First-principles data

NbFe₄Si₂ in P4₂/mnm, (310) surface plane | DFT (r2SCAN) | surface energy γ: 2.18 J m-2
Ga₂Se₂S in Cc, (010) surface plane | r2SCAN+rVV10 | surface energy γ: 0.53 J m-2